Computed values

Formula  Space group  Case  Theory  Remark  Theoretical band gap narrowing [eV]  Valence band edge relative to the perfect crystal's [eV]  Conduction band edge relative to the perfect crystal's [eV]
ZnS  F-43m  extrinsic stacking fault on (111), repeated every 50 Å  r²SCAN  not checked against measurements; a shift away from the gap comes only from the repetition  -0.007  0.004  0.010